{"formula": "a-In-Zn-O (cation ratio In:Zn = 1:2)", "case": "In atom (bonded to 6 O; to 5 O without the defect; 3.58 Å from the defect) at interstitial H (charge -1; as a hydroxyl; nearest metals In at 2.4 Å, Zn at 2.5 Å, Zn at 2.5 Å, In at 2.6 Å and Zn at 3.4 Å)", "xc": "HSE06 on r2SCAN geometries", "remark": "such values missed their lab check, which had only other elements; a learned potential made the glass; it may ionize in a larger cell; metals trap two of the electrons, and in HSE06 such forms are almost never as stable as charge +1", "¹¹⁵In NQCC (C_Q) [MHz]": -312}
{"formula": "C interstitial near the nitrided SiO2/4H-SiC interface on the polar faces", "case": "0.6 Å into the amorphous SiO2 from interface 2, the C face, (000-1), of 4H-SiC against nitrided SiO2, bonded to 2 C at charge +2, bonded to 1 C + 3 Si at charge -2", "xc": "HISS", "remark": "one site in one model; one charge is only metastable; includes a wider rearrangement of the stack; its rebonding leaves an atom further out short of a bond; the defect moves or rebonds away from this site; not converged with the cell's size; its depth differs with its charge; the same calculation in HSE06 missed its lab check", "(0/-1) charge transition level above the VBM of 4H-SiC [eV]": 4.37}
{"formula": "zircon-type ZrSiO4", "case": "H(i)–P(Si) center, charge -1, spin 1/2, about C1 symmetry, nucleus: O with 1 P at 1.58 Å and 2 Zr at 2.25 to 2.36 Å, 2.36 Å from the atom with the most spin", "xc": "DFT-HSE06", "remark": "this charge is never the stable one", "¹⁷O hyperfine coupling (A_xx + A_yy + A_zz)/3 [MHz]": 4.39, "¹⁷O dipolar hyperfine coupling T (A∥ = a_iso + 2T) [MHz]": -1.42, "nuclear quadrupole coupling constant of ¹⁷O [MHz]": -6.06, "quadrupole asymmetry parameter": 0.42, "net unpaired spin inside the atomic Voronoi polyhedron [electrons]": 0.036, "atomic s spin population ρ_s (PAW sphere) [electrons]": -0.001}
{"formula": "monoclinic zirconia", "case": "V(O)–Ti(Zr) center, charge +1, spin 1/2, on the O site with 3 Zr at a mean 2.09 Å, about C1 symmetry, nucleus: Zr with 6 O at 2.00 to 2.25 Å, 3.59 Å from the atom with the most spin", "xc": "DD-PBE0 on HSE06 geometries", "remark": "not checked against measurements", "e²qQ/h (⁹¹Zr) [MHz]": -51.7}
{"formula": "AlSb", "sg": "F-43m", "case": "Te on Sb's site at the Sb core of the 30° Shockley partial, Burgers vector 1/6⟨112⟩, line along ⟨110⟩, glide plane (111), core structure: glide set, with its core atoms paired along the line, one defect per 17.5 Å of line", "xc": "DFT-r2SCAN", "remark": "this method missed its lab check in Si; the core shifts or is rebuilt, so it depends on the defects' spacing; includes the potential of a charged line, which depends on the cell", "dislocation binding energy for a Fermi level 0.14 eV above the valence band maximum, positive if attractive [eV]": -0.04, "dislocation binding energy for a Fermi level 0.78 eV above the valence band maximum, positive if attractive [eV]": 1.06}
{"formula": "O interstitial near the Si(111) interface with SiO2", "case": "0.7 Å on the Si side of interface 2, coordinated by 2 Si at charge 0 and by 2 Si at charge -2", "xc": "DFT-HSE06", "remark": "one site in one model; shallow levels aren't counted; the defect moves or rebonds away from this site", "thermodynamically stable charge state across the entire band gap of Si [e]": 0.00}
{"formula": "the reaction Mo(N(CH3)2)4* → Mo(CH3NCH2)(N(CH3)2)3* + H* on Si-terminated tetragonal MoSi2(112) precovered with 3.6 N(CH3)2 per nm²", "case": "1.65 nm² cell", "xc": "rev-vdW-DF2", "remark": "this method missed its lab check on clean surfaces' barriers; the clean surface was searched harder than the layer; it binds differently on the clean surface", "transition-state destabilisation relative to the clean surface, both energies referenced to the gas (positive = less stable) [eV]": 2.24}
{"formula": "bare rutile SnO2(110)", "case": "ordered monolayer of the thiol C11H24S (R-SH → RS* + H*, R = undecyl, H* on a surface anion)", "xc": "r2SCAN+rVV10 on rev-vdW-DF2 geometries", "remark": "not checked against measurements; sensitive to the slab's thickness; a small difference, which magnifies errors", "reaction energy ΔE_r per molecule inserted into the monolayer (from 2.33 to 3.11 molecules/nm², negative if downhill) [eV]": -2.4, "reaction energy ΔE_r per molecule inserted into the monolayer (from 3.11 to 4.66 molecules/nm², negative if downhill) [eV]": -0.9}
{"formula": "amorphous 2:3:1 indium-gallium-zinc oxide", "case": "Ga atom (bonded to 4 O; 3.13 Å from the defect) at an O vacancy holding one H (charge +1; as H on metal; the missing O was bonded to 1 In, 2 Ga and 1 Zn; nearest metals Ga at 1.8 Å, Zn at 2.2 Å, In at 2.4 Å, Ga at 3.1 Å and Zn at 3.5 Å)", "xc": "DFT-r2SCAN", "remark": "such values missed their lab check; a learned potential made the glass; includes a lasting rearrangement of the glass", "C_Q (e²qQ/h) of ⁷¹Ga [MHz]": -23.8, "η (EFG)": 0.65}
{"formula": "amorphous Si2N2O with NH2, OH and NH surface densities of 1.7, 3.4 and 3.4 nm⁻², respectively", "case": "etch step (*N)(*O)2SiF + HF(g) → (*O)2SiF2 + *NH (HF breaking the Si-N back bond, with a neighbouring group of the surface as the proton's relay), initial d(Si–F) = 1.59 Å, d(Si–O) = 1.62 and 1.62 Å, d(Si–N) = 1.70 Å at the reacting Si, cleaved bond 1.70 Å, cell area 1.18 nm²", "xc": "r2SCAN+rVV10", "remark": "one patch of a glass that a learned potential made; one site of one small amorphous model; the surface is metastable, as it has a lower form", "ΔE_ZPE of adsorption into the pre-reaction state [eV]": 0.06}
{"formula": "InGaZnO4 in the amorphous phase", "case": "O atom (bonded to 1 In, 1 Ga and 1 Zn; 2.79 Å from the defect) at an O vacancy with one H 2.2 Å away (charge -1; as H on metal; the missing O was bonded to 1 Ga and 2 Zn; the metals nearest to the vacant site are Zn at 1.6 Å, Ga at 1.7 Å, Zn at 1.7 Å, Zn at 2.7 Å and Zn at 3.3 Å)", "xc": "DFT-r2SCAN", "remark": "not checked against measurements; a learned potential made the glass; it may ionize in a larger cell; metals trap two of the electrons, and in HSE06 such forms are almost never as stable as charge +1; without the cell's charged background, about 0.2 eV higher per unit of positive charge; with the core hole its sign may differ", "initial-state ΔBE(O 1s) vs. the O mean in the defect-free film [eV]": -0.47, "change in the atom's initial-state O 1s binding energy on introducing the defect [eV]": -0.20}
{"formula": "OH-terminated α-cristobalite SiO2(101) with 4.9 single Si-OH groups per nm²", "case": "band of the rock of CH3 bonded to Si (the highest in wavenumber of 3 such; 3 modes per cell) at the reacting site before the step O-SiMe3* + SiH2Cl2 → O-SiH2Cl* + SiMe3Cl (earlier: SiMe3(NMe2) binds at O-H and loses NMe2 as HNMe2), cell area 1.6 nm²", "xc": "rev-vdW-DF2", "remark": "not checked against measurements", "infrared intensity per cell for polarization perpendicular to the surface [km/mol]": 35}
{"formula": "zinc oxide", "case": "F(O)–Ag(Zn) center, charge +1, spin 1/2, about Cs symmetry, nucleus: Ag with 3 O at 2.05 to 2.14 Å, part of the defect and with the most spin", "xc": "r2SCAN on HSE06 geometries", "remark": "transition-metal guests' couplings missed their lab check; the orbital term is left out, and may be large", "Fermi contact term a for ¹⁰⁷Ag [MHz]": 47.2, "axial component b of the ¹⁰⁷Ag hyperfine tensor (A_∥ = A_iso + 2b) [MHz]": 22.9}
{"formula": "zinc-blende ZnSe", "sg": "F-43m", "case": "Ge on Se's site", "xc": "DFT-r2SCAN", "closest germanium–selenium distance, charge state +4 [Å]": 2.58, "displacement of Ge from the lattice site in charge state +4 [Å]": 1.97}
{"formula": "a-In-Ga-O (cation ratio In:Ga = 1:2)", "case": "O atom (bonded to 2 In and 1 Ga; to 2 In and 2 Ga without the defect; 3.10 Å from the defect) at interstitial H (charge +1; as a hydroxyl; nearest metals Ga at 2.2 Å, Ga at 2.4 Å, Ga at 2.5 Å, In at 2.9 Å and Ga at 3.3 Å)", "xc": "DFT-r2SCAN", "remark": "not checked against measurements; a learned potential made the glass; without the cell's charged background, about 0.2 eV higher per unit of positive charge; with the core hole its sign may differ", "initial-state ΔBE(O 1s) vs. the O mean in the defect-free film [eV]": 0.09, "change in the atom's initial-state O 1s binding energy on introducing the defect [eV]": -0.55}
{"formula": "cadmium telluride", "case": "Ru(Cd), N↑ − N↓ equivalent to 1 μB at q = +1 and 2 μB at q = 0, higher-lying local minimum at q = 0", "xc": "r2SCAN + one-dimensional multiphonon theory with HSE06 coupling", "remark": "the carrier changes its orbital on the way; from an extrapolated curve; such values missed their lab check badly, and real capture can be far faster", "hole capture cross section by direct multiphonon emission at room temperature for the defect in charge state 0 [cm²]": 5.9e-16}
{"formula": "c-boron nitride", "case": "Mg(B)–Mg(B) center, charge 0, spin 1, about C2v symmetry, nucleus: N with 3 B at 1.50 to 1.51 Å and 1 Mg at 1.81 Å, 3.05 Å from the atom with the most spin, mean of 4 alike", "xc": "r2SCAN on HSE06 geometries", "remark": "probably depends on the cell's size; in a test radical the isotropic part was over 25% off the all-electron value", "a_iso(¹⁴N) [MHz]": 2.07, "dipolar hyperfine coupling T of ¹⁴N (A∥ = A_iso + 2T) [MHz]": 1.93}
{"formula": "bare amorphous HfO2", "case": "ligand transfer O* + BBr3 → O-BBr2* + Br*, which hands Br to a top Hf atom (originally bonded to 5 O), 1.19 nm² cell", "xc": "r2SCAN+rVV10", "remark": "not checked against measurements; one patch of a glass that a learned potential made", "energy of adsorption before the reaction step (negative if bound) [eV]": -2.50, "reaction energy with the separated reactants as the zero of energy [eV]": -3.61}
{"formula": "hydrogen-terminated silicon (110) with one Si-H bond per top-layer atom", "case": "etch step H2O2(g) → H2O (near the surface, with no covalent bond to it) + O (on the site's own Si and its neighbour H), with the surface's Si-H parted (the first reaction of H2O2 near the Si-Si back bond of (*Si)(*SiH)2SiH), 1.25 nm² surface cell", "xc": "HSE06-D3(BJ)//r2SCAN+rVV10", "remark": "not checked against measurements", "energy change on adsorption of the intact reactant (negative if bound) [eV]": -0.18, "product energy minus the sum of the isolated reactant energies [eV]": -4.43}
{"formula": "nickel disilicide", "sg": "Fm-3m, cubic", "case": "diffusion of interstitial helium, kick-out of Si by He en route, 1 bar He, infinite dilution, compound formation suppressed", "xc": "r2SCAN+rVV10 + harmonic transition-state theory on rescaled r2SCAN geometries and vibrations", "remark": "not checked against measurements; a lower path may have been missed", "log10 permeability in atoms/(m·s) at 100 °C": -53.8, "log10 permeability in atoms/(m·s) at 400 °C": -22.4, "log10 permeability in atoms/(m·s) at 800 °C": -7.8}
{"formula": "CCHCHCO* dissociation to CCHCHC* + O* at the (100) surface of iridium", "xc": "harmonic transition-state theory on r2SCAN+rVV10//rev-vdW-DF2", "remark": "the same calculation in rev-vdW-DF2 missed its lab check on barriers", "log10 of the forward rate constant in s⁻¹ at 200 °C": 1.7, "log10 of the forward rate constant in s⁻¹ at 300 °C": 3.6, "log10 of the forward rate constant in s⁻¹ at 400 °C": 4.9, "log10(k_rev/s⁻¹) at 300 °C, per site at unit coverages": 3.0}
{"formula": "HCOOH* dissociation to COOH* + H* at the (111) surface of platinum", "xc": "harmonic transition-state theory on RPBE//rev-vdW-DF2", "log10 of the forward rate constant in s⁻¹ at 200 °C": 6.8, "log10 of the forward rate constant in s⁻¹ at 300 °C": 7.9, "log10 of the forward rate constant in s⁻¹ at 400 °C": 8.7, "log10(k_rev/s⁻¹) at 300 °C, per site at unit coverages": 5.3, "log10 of the reactive sticking probability at 300 °C": -9.1}
{"formula": "gas-phase protolysis Ru(CH3)Cp(CO)2 + HCOOH → Ru(HCOO)(CH3)(CO)2 + CpH", "xc": "PBE0-D3(BJ)//ωB97X-D3(BJ) (ωB97X-V for some structures)", "remark": "the same calculation in ωB97M-V missed its lab check on activation energies; part of the path wasn't followed, so the barrier may be higher", "enthalpy barrier at 298 K with respect to the free reactants on the singlet potential energy surface [kJ mol⁻¹]": 133.9}
{"formula": "one Bi adatom at the triangular-microfaceted B step of the Hf(0001) surface", "xc": "RPBE", "remark": "the same calculation in r2SCAN+rVV10 missed its lab check on metal adatoms; the program warned about an electronic state", "adsorption energy at the step foot, relative to the free atom (negative = bound) [eV]": -4.003}
{"formula": "4H-silicon carbide", "sg": "P6_3mc, hexagonal", "case": "Ti(Si)–O(C) center, 4H polytype, charge -1, spin 1/2, on the hexagonal site of C and the quasi-cubic site of Si, about Cs symmetry, nucleus: O with 2 Si at 1.68 Å and 1 Ti at 2.04 Å, part of the defect, 2.04 Å from the atom with the most spin", "xc": "DFT-HSE06", "¹⁷O A-tensor eigenvalue of smallest magnitude [MHz]": 9.29, "principal component of A(¹⁷O) with the second-largest magnitude [MHz]": 9.76, "largest-magnitude principal value of the ¹⁷O hyperfine tensor [MHz]": 11.5, "core-polarization contribution to the ¹⁷O isotropic hyperfine coupling constant [MHz]": -0.87}
{"formula": "gallium antimonide", "sg": "F-43m, cubic", "case": "PKA on the Sb sublattice, 144-atom simulation box at 0 K, individual trajectory at recoil energy 17.2 eV, 4 bonded Ga neighbours, impulse along [-0.08 -1 -0.75] at 33° to the direction towards one of them, Sb atom 4.3 Å forward along the recoil axis and 0.7 Å off it", "xc": "r2SCAN molecular dynamics", "number of gallium vacancies remaining": 1, "number of antimony vacancies remaining": 0.00, "number of surviving interstitials, off-site atoms and antisites": 1, "like-atom replacement count": 1, "final PKA displacement [Å]": 0.3}
{"formula": "ScBr3···SiHCl3 precursor complex on the gas-phase silylation pathway to Sc(SiCl3)Br2 + HBr", "case": "singlet state", "xc": "PW6B95-D3(BJ)//ωB97X-D3(BJ)", "remark": "not checked against measurements", "298 K enthalpy referenced to the isolated reactants [kJ mol⁻¹]": -62.0}
{"formula": "Ru", "sg": "P63/mmc", "case": "Mg-O pair (Mg on Ru's site and interstitial O), 96-site supercell, 1.79 Å apart, sharing no host neighbours, O beside 3 Ru", "xc": "DFT-r2SCAN", "shortest O-Ru interatomic distance [Å]": 1.91}
{"formula": "gallium nitride", "case": "N(i)–Mn(Ga) center, charge -1, spin 2, about Cs symmetry, nucleus: Ga with 5 N at 1.93 to 2.03 Å, 3.16 Å from the atom with the most spin", "xc": "DFT-HSE06", "remark": "the isotropic part lacks core polarization", "⁶⁹Ga principal hyperfine coupling constant (smallest in magnitude) [MHz]": 19.4, "intermediate-magnitude principal value of the ⁶⁹Ga hyperfine tensor [MHz]": 20.5, "largest-magnitude principal value of the ⁶⁹Ga hyperfine tensor [MHz]": 23.9}
{"formula": "Ge on Si's site near the interface of pseudomorphic Si0.5Ge0.5 on Si(001)", "case": "3.4 Å into the Si from interface 1, at a site bonded to 4 Si, Fermi level at the VBM of Si0.5Ge0.5, against Ge and Si", "xc": "DFT-r2SCAN", "remark": "one site in one model; not checked against measurements", "defect formation energy in charge state 0 [eV]": 0.03}
{"formula": "dissociation of cyclic CH(SiI3)CHCHCHCH* into (Cp)* + SiI3* on Si-terminated Mo5Si3(110)", "xc": "optB88-vdW//rev-vdW-DF2", "remark": "not checked against measurements", "ΔE_rxn (species adsorbed separately) [eV]": -0.59}
{"formula": "gas-phase silylation Ta((CH3)3CN)(N(CH3)2)3 + SiH2Cl2 → Ta((CH3)3CN)(N(CH3)2)2(SiHCl2) + HN(CH3)2", "xc": "ωB97X-D3(BJ)", "singlet TS entropy relative to isolated reactants (T = 298 K, p = 1 bar) [J/(mol K)]": -173.6, "zero-point energy correction to the activation enthalpy from separated reactants (singlet pathway) [kJ mol⁻¹]": -0.3}